Within rev-vdW-DF2, CH3C adsorbed on Al-terminated Ni2Al3(10-11) is found to have a shortest C–Al bond length between adsorbate and surface of 2.06 angstrom, a d(C–C) in the adsorbate of 1.56 angstrom and an intramolecular C–H bond length of the adsorbed species of 1.10 angstrom.